Calculated properties

adsorbate-free Ir(111), surface Ir atom (bonded to H and 9 Ir; level with the adsorbate-free surface's top heavy atom; one of 2 alike) beside reacted SiH2(NEt2)2 (split into C8H20N2Si (on Ir) and 2 × H (on Ir)), θ = 0.63 nm⁻² | PBEsol ΔSCF on r2SCAN+rVV10 geometries (remark: its lab check passed, but had no case like this; other products may be lower) | Ir 4f7/2 BE (vs. E_F, one-point calibration to experiment): 60.33 eV | Ir 4f7/2 chemical shift referenced to the substrate's own Ir 4f7/2 line: -0.48 eV